We ran rigid-ion Morse (force field) on CaSn2O5 in C2/c, monoclinic and found that its V/N is 14 Å3/atom.